DFT results

gaseous ZrEt(NMe2)3 / PBE0-D3(BJ) / Zr-C bond length (central atom to ligand) 2.265 Å / Zr-N bond length (central atom to ligand) 2.036 Å / IAO charge on the central Zr 1.35 e / q(Zr) of the central atom from Bader analysis 2.32 e
gaseous ZrEtCl3⁺, doublet, cation of: trichloro(ethyl)zirconium / ωB97X-D3(BJ) / center-to-ligand Zr-C separation 2.442 Å / center-to-ligand Zr-Cl separation 2.271 Å / smallest C–Zr–Cl bond angle 99 ° / largest C–Zr–Cl bond angle 113 ° / smallest chlorine–zirconium–chlorine angle 111 ° / maximum Cl-Zr-Cl angle 114 °
gaseous Zr(CH2tBu)(NMe2)3 / PBE0-D3(BJ) / Zr-C bond length (central atom to ligand) 2.276 Å / Zr-N bond length (central atom to ligand) 2.033 Å / IAO charge on the central Zr 1.35 e / q(Zr) of the central atom from Bader analysis 2.32 e
gaseous ZrMeF2⁺, singlet, cation of: difluoro(methyl)zirconium / ωB97X-D3(BJ) / d(Zr–C) 2.126 Å / center-to-ligand Zr-F separation 1.847 Å / angle C-Zr-F 105 ° / ∠F–Zr–F 112 °
gaseous ZrMe2⁻, doublet, anion of: dimethylzirconium / ωB97X-D3(BJ) / center-to-ligand Zr-C separation 2.242 Å / ∠C–Zr–C 133 °
gaseous Zr(iPr)Cl3⁻, doublet, anion of: trichloro(isopropyl)zirconium / ωB97X-D3(BJ) / center-to-ligand Zr-C separation 2.255 Å / center-to-ligand Zr-Cl separation 2.444 Å / smallest C–Zr–Cl bond angle 95 ° / largest C–Zr–Cl bond angle 124 ° / smallest chlorine–zirconium–chlorine angle 105 ° / maximum Cl-Zr-Cl angle 135 °
gaseous Zr(CF3)Cl3⁺, doublet, rearranged, cation of: trichloro(trifluoromethyl)zirconium / ωB97X-D3(BJ) / d(Zr–C) 3.505 Å / minimum interatomic separation between Zr and Cl 2.266 Å
gaseous ZrMe4⁻, doublet, anion of: tetramethylzirconium / ωB97X-D3(BJ) / center-to-ligand Zr-C separation 2.312 Å / smallest carbon–zirconium–carbon angle 99 ° / maximum C-Zr-C angle 132 °
gaseous ZrEtCl, name: chloro(ethyl)zirconium / ωB97X-D3(BJ) (remark: a ground state's spin is unsure) / center-to-ligand Zr-C separation 2.201 Å / d(Zr–Cl) 2.363 Å / angle C-Zr-Cl 127 °
the gas-phase ligand exchange ZrF4 + Al(CH3)3 → Zr(CH3)F3 + Al(CH3)2F / ωB97X-D3(BJ) / distance between the newly bonded Zr and C atoms in the first product 2.20 Å / Mayer bond index for the Zr-C bond formed in the first product 1.02 / Hirshfeld atomic charge of zirconium in product 1 0.96 e / length of the newly formed Al–F bond in the second product 1.67 Å / Al–F Mayer bond order in the second product (new bond) 1.06 / Hirshfeld charge at the Al center of the second product 0.65 e
gaseous ZrPhCl3⁻, doublet, anion of: trichloro(phenyl)zirconium / ωB97X-D3(BJ) / center-to-ligand Zr-C separation 2.251 Å / center-to-ligand Zr-Cl separation 2.431 Å / smallest C–Zr–Cl bond angle 99 ° / largest C–Zr–Cl bond angle 119 ° / smallest chlorine–zirconium–chlorine angle 105 ° / maximum Cl-Zr-Cl angle 130 °
gaseous ZrPhCl3, name: trichloro(phenyl)zirconium / ωB97X-D3(BJ) / center-to-ligand Zr-C separation 2.165 Å / center-to-ligand Zr-Cl separation 2.327 Å / smallest C–Zr–Cl bond angle 106 ° / largest C–Zr–Cl bond angle 107 ° / smallest chlorine–zirconium–chlorine angle 111 ° / maximum Cl-Zr-Cl angle 113 °